Computed values

PBEsol predicts that Sc₃InGa₂N₆ [Cm] ((001)-plane biaxial strain: -1.5%) has a mean electron mass of 0.44 m_e.
PBEsol gives HfWCo [Fmmm] (+0.75% biaxial strain in the (100) plane) a lattice constant a of 4.885 Å, a lattice constant b of 8.614 Å, a lattice constant c of 8.703 Å, a density of 15.28 g/cm³, a mean distance to the nearest neighbour of 2.550 Å and a shortest distance from Co to its first shell of neighbours of 2.442 Å.
r2SCAN+rVV10 predicts that NiPtF₆ [R3̄] has a largest spin moment on one atom of 1.706 μB.
PBE gives CoPd [R3̄m] (under uniaxial strain of +1.5% in the [0001] direction) a volume of 13.5 Å³/atom.